| Formula | Symmetry | Functional | Wavenumber of the highest-lying longitudinal polar phonon [cm⁻¹] | experiment |
|---|---|---|---|---|
| La2Zr2O5Se2 | I4/mmm | r2SCAN | 944 | - |
| K2Sm2IrO7 | R-3c | r2SCAN and HSE06 | 692 | - |
| 14H-SiC | P3m1 | r2SCAN | 978 | SiC (β, F-43m): zone-centre LO phonon 970 cm⁻¹ |
| K2NiF6 | Fm-3m | r2SCAN+U | 688 | - |